First-principles data

Within r2SCAN + T-matrix and Boltzmann transport, lithium on the silicon site in 4H-SiC (4H polytype, quasi-cubic (k) Si site, charge -3, no free-carrier scattering, 1e20 defects/cm³, 300 K, relaxation-time approximation) (remark: this method missed its lab check on dopants that give free carriers; the defect's scattering is probably a little low) is found to have a phonon frequency at 50% cumulative lattice thermal conductivity of 3.9 THz and a MFP below which phonons contribute 50% of the lattice thermal conductivity of 900 nm.